Calculated properties

When a freestanding sheet of Nb3Se2 (I4/mmm, no. 139) (layer number N = 1) is calculated with rVV10, the cleavage energy E_cl is 0.51 J/m². When Ti5In (P-62m, no. 189) is calculated with r²SCAN, the volume per atom is 17.9 A^3/atom. We ran r2SCAN+SOC on a neutral tantalum vacancy (V(Ta)) in HfTaB4 (P6/mmm, no. 191) (54-atom supercell) and found that its N(E) within ~0.4 eV of E_F is 0.168 states/eV per atom. We ran HSE on the Sr2AlGeP(010) surface (P2_1/m, no. 11) (film 8.5 angstroms in thickness) and found that its calculated bandgap is 0.61 eV. We ran MS-B86bl on a tantalum-on-hafnium substitution (Ta(Hf)) in HfPd2Ag (P4/mmm, no. 123) (substitution level 1/8) and found that its N(E) within ~0.4 eV of E_F is 0.388 states/eV per atom. When a neutral native zinc interstitial (Zn(i)) in Hg5ZnSeTe5 (P1, no. 1) (supercell size: 36 atoms, reference: pure elements) is calculated with vdW-DF3-opt1 (remark: doubtful: it includes the strain energy of another functional's geometry), the E_f is 0.94 eV. We ran GGA-PBEsol on a palladium-on-molybdenum substitution (Pd(Mo)) in 2H-MoSe2 (substitution level 1/8) and found that its maximum site-projected spin moment is 0.000 μB. When Fe6Co2PdNi3 (P2/m, no. 10) is calculated with LDA, the N(E) within ~0.4 eV of E_F is 1.303 states/eV per atom, the DOS spin polarization near E_F is -3.24 % and the maximum site-projected spin moment is 2.436 μB. We ran GGA-PBEsol on the (110) surface of MgZnSe2 (I-42d) (4.1 Å film) and found that its electron affinity is 3.40 eV. We ran HSE on LaAl3Si (I4mm, no. 107) and found that its N(E) within ~0.4 eV of E_F is 0.352 states/eV per atom. When a (101) thin film of Mg2HfZn3 (approx. thickness: 12 Å, orientation: {310} (parent cubic basis), substitution: Li for outermost Mg) is calculated with GGA-PBEsol, the work function φ is 3.70 eV. We ran r²SCAN on the TaPd8(100) surface (I4/mmm, no. 139) (film 8.2 angstroms in thickness) and found that its surface formation energy is 1.96 J/m². When a rubidium-on-barium substitution (Rb(Ba)) in BaAg2Sn2 (I4/mmm, no. 139) (substitution level 1/5) is calculated with GGA-PBEsol, the N(E) within ~0.4 eV of E_F is 0.413 states/eV per atom. When RuCo2Ni (P4/mmm, no. 123) is calculated with r²SCAN, the N(E) within ~0.4 eV of E_F is 0.866 states/eV per atom, the DOS spin polarization near E_F is -29.25 % and the maximum site-projected spin moment is 2.010 μB. We ran r²SCAN on a zirconium-on-scandium substitution (Zr(Sc)) in Sc2HfRh9 (P4/mmm, no. 123) (substitution level 1/8) and found that its N(E) within ~0.4 eV of E_F is 0.856 states/eV per atom. We ran TASK on a selenium-on-arsenic substitution (Se(As)) in a sheet of AsP3 (substitution level 1/12) (remark: doubtful) and found that its electron affinity is 4.25 eV. We ran GGA-PBEsol on a molybdenum-on-manganese substitution (Mo(Mn)) in Sc2MnGe2 (P4/mbm, no. 127) (substitution level 1/6) (remark: not the ground state) and found that its N(E) within ~0.4 eV of E_F is 0.752 states/eV per atom, its DOS spin polarization near E_F is -18.72 %, its net spin magnetization integrated over the cell is 11.53 μB and its maximum site-projected spin moment is 2.746 μB. We ran r2SCAN+D3(BJ)-ATM on ordered Hf1.5Zr0.5Pt2GaBi (C2, no. 5) and found that its calculated bandgap is 0.99 eV. When a tin-on-tantalum substitution (Sn(Ta)) (6-fold site) in ZrTa4C3 (P6_3/mmc, no. 194) (12.5% Sn doping) is calculated with rev-vdW-DF2, the N(E) within ~0.4 eV of E_F is 0.533 states/eV per atom. We ran PET-MAD-S 1.6 (machine-learned potential) on a neutral Mg vacancy in Mg2Zn3Al (R-3m) (24-atom cell, from the pure elements) and found that its E_f is 0.96 eV. When the Sc2Co2Si(100) surface (C2/c, no. 15) (film 12.7 angstroms in thickness) is calculated with HSE, the calculated bandgap is 0.00 eV. We ran r²SCAN on a neutral cobalt-on-zirconium antisite defect (Co(Zr)) (14-fold site) in Zr6CoSe2 (P31m, no. 157) (27-atom supercell) (remark: doubtful: the result may have an error that comes from the set-up or the analysis) and found that its mean radial displacement of the defect's first coordination shell (positive outward) is 0.025 Å. When the RuCo4Al5(101) surface (P4/mmm, no. 123) (film 11.2 angstroms in thickness) is calculated with r2SCAN+rVV10, the magnetization M is 0.26 Bohr magnetons per atom. When the (100) surface of Th2Pd2In (P4/mbm) (3.9 Å film) is calculated with HSE03, the calculated bandgap is 0.00 eV. We ran GGA-PBEsol on RhAl2Cu2 (P4/m, no. 83) and found that its length of lattice vector a is 6.209 Å, its unit-cell edge length c is 3.325 Å, its mass per unit volume is 7.358 g/cm3, its mean nearest-neighbour (NN) spacing is 2.539 Å and its mean Rh–neighbor distance (12 nearest neighbors) is 2.647 Å. When a neutral Te vacancy (site 1 of 2) in Y6Si2PTe3 (C2/m) (36-atom cell) is calculated with r²SCAN, the mean radial displacement of the defect's first coordination shell (positive outward) is -0.010 Å and the maximum displacement of a host atom from its unrelaxed position is 0.035 Å. When the Pd2CuAl3(11-20) surface (P-3m1, no. 164) (film 4.3 angstroms in thickness) is calculated with PET-OMat-S (machine-learned potential), the surface formation energy is 1.08 J/m². We ran rev-vdW-DF2+SOC on a (0001) thin film of FeCo4 (approx. thickness: 8 Å, orientation: {111} (parent cubic basis), substitution: Pt for outermost Co) and found that its work function φ is 5.07 eV. When the La2ZnIn(110) surface (P4/mmm, no. 123) (film 10.6 angstroms in thickness) is calculated with GGA-PBEsol (remark: doubtful: the cells may differ in a second way, such as a distortion that only some of them made, so their differences needn't come from the stated change), the N(E) within ~0.2 eV of E_F is 0.886 states/eV per atom. When the ordered Mg0.4Hg0.2Zn0.4Se(11-20) surface (R3m, no. 160) (film 8.3 angstroms in thickness) is calculated with GGA-PBEsol, the electron affinity is 4.12 eV. We ran r²SCAN on a neutral scandium vacancy (V(Sc)) (site 2 of 2) in Ba4Sc3O10 (I4/mmm, no. 139) (supercell size: 34 atoms, reference: pure elements) and found that its E_f is 15.51 eV. When a sheet of LiSnBr3 (Cmc21) (1 layer) is calculated with MS2, the IP is 6.49 eV.